Calculated properties

hexagonal YCuAl (P6̄2m, no. 189) by PBEsol -> energy of formation -0.47 eV/atom
monoclinic Zr₆NbMoC₈ (C2/m, no. 12), phosphorus substituting for carbon (site 2 of 4), 1 of 24 replaced by r2SCAN+SOC (remark: doubtful: the cells may differ in a second way, such as a distortion that only some of them made, so their differences needn't come from the stated change) -> density of states within about 0.4 eV of the Fermi level 0.196 states/eV per atom
tetragonal cadmium oxide (I4/m, no. 87), neutral vacancy on the cadmium sublattice, supercell size: 24 atoms by PBEsol+SOC -> net spin moment of the cell 1.996 μB, largest spin moment on one atom 0.519 μB, largest orbital moment on one atom, in size 0.004 μB
BaSr2V3O9 (P-3m1) by PBEsol (remark: doubtful: the cell and its end members may not have kept one structure) -> energy of mixing from BaVO3 and SrVO3 in the Pm-3m structure 5.947 meV/atom
SrCaCo4Ga2B2 (C2) by r2SCAN -> energy of formation -0.09 eV/atom
CrTaC2 (R-3m), Mn substituting for Cr, 25% Mn by PBEsol+DMFT -> largest lasting moment of a d shell in the paramagnet 1.611 μB, largest instantaneous moment of a d shell 2.352 μB
monoclinic Cd₆S₅Se (C2, no. 5), neutral vacancy on the sulfur sublattice (site 2 of 3), 36-atom cell, μ_i = μ_i(pure element) by r2SCAN+SOC (remark: doubtful: it includes the strain energy of another functional's geometry) -> defect formation energy 3.02 eV
monoclinic ordered In₀.₅Ga₁.₅NAs (Pm, no. 6), neutral antisite indium on the arsenic sublattice (next to 3 Ga and 1 In), 32-atom cell, μ_i = μ_i(pure element) by HSE06 (remark: doubtful: it includes the strain energy of another functional's geometry) -> defect formation energy 2.61 eV
trigonal Co₂NiTe₆ (P3̄1m, no. 162), atomically thin sheet, 2 monolayers by rVV10 -> work function 4.88 eV
rhombohedral Pd₂AuSi₄ (R3̄m, no. 166) by AM05 -> density of states within about 0.4 eV of the Fermi level 0.317 states/eV per atom
Rh4InSe8 (I-4m2) by PBEsol -> density of states within about 0.4 eV of the Fermi level 0.552 states/eV per atom
CaIr₂B₂, (010)-oriented film, thickness ≈ 9 Å by HSE12s -> work function 4.54 eV
cubic BaLaAl₂O₆ (Fm3̄m, no. 225), neutral vacancy on the lanthanum sublattice, 40-atom cell, μ_i = μ_i(pure element) by r2SCAN -> defect formation energy 13.62 eV
hexagonal Ti₂PtPdIn₂ (P6̄m2, no. 187), lead substituting for indium (next to 3 Pd, 2 Pt and 6 Ti), 1 of 12 replaced by PBEsol (remark: doubtful) -> substitution energy 0.75 eV
In3GaAs4 (Amm2) by HSE12s+SOC (remark: doubtful: it includes the strain energy of another functional's geometry) -> energy of mixing from InAs and GaAs in the P42/mnm structure 17.35 meV/atom
orthorhombic CaZr₂TeO₈ (Cmmm, no. 65), phosphorus substituting for oxygen (next to 1 Ca, 1 O and 2 Zr), doped with 12.5% phosphorus by PBEsol -> net spin moment of the cell 1 μB, largest spin moment on one atom 0.552 μB
Ca5ZnIn4, (110) film, about 8 Å thick by mBEEF -> density of states within about 0.2 eV of the Fermi level 0.701 states/eV per atom
monoclinic ordered BeMg₂Te₁.₅SeS₀.₅ (Cm, no. 8) by PET-OMAD-S (machine-learned potential) -> bulk modulus 47 GPa
tetragonal TiIrCoAl (P4mm, no. 99) by SG4 -> density of states within about 0.2 eV of the Fermi level 0.620 states/eV per atom, mean Fermi velocity 2.371 10⁵ m/s
monoclinic ordered In₀.₂₅Al₀.₇₅P₀.₂₅As₀.₇₅ (Pm, no. 6) by r2SCAN -> lattice constant a 8.104 Å, lattice constant b 4.051 Å, lattice constant c 11.47 Å
Ba2MoWO6 (Fm-3m) by PBEsol (remark: doubtful) -> volume 13.1 Å³/atom
rhombohedral ordered Cd₀.₂Hg₀.₈Se₀.₄Te₀.₆ (R3m, no. 160) by MACE-MPA-0 (machine-learned potential) -> volume 34.6 Å³/atom
BaSr3Rh2H10 (Pmm2) by HSE06 -> volume 14.4 Å³/atom
tetragonal TiAg₄ (I4/m, no. 87), (100) surface, 16.1 Å thick by PBEsol -> surface energy 1.80 J/m2